DFT results

Formula; Symmetry; Functional; Bulk modulus K [GPa]
Zr2ZnSi2; C2/c; PBEsol; 143
orthorhombic K2AuP; Cmcm; PET-OMAD-S (machine-learned potential); 22
KLaTe2; R-3m; PBEsol; 27
ScPt6Cu; P4/mmm; PET-OMat-S (machine-learned potential); 203
Sc4BiSb3; Cmmm; HSE06; 70
monoclinic YAgSe2; C2; PBEsol; 60
cubic ordered Mg1.5Zn0.5Si; Pn-3m; HSE06; 60
Ag4IClBr2; I-4; PBEsol; 36